formula; symmetry; case; theory; lattice constant a [Å]; lattice constant c [Å]; mean distance from the doped site to its 3 nearest neighbours [Å]; change in volume per atom [%]
hexagonal Mg2LaZnP3; P6_3/mmc; As_{P} (3-fold site), substitution level 1/18; HSE06; 4.144; 21.48; 2.672; 0.423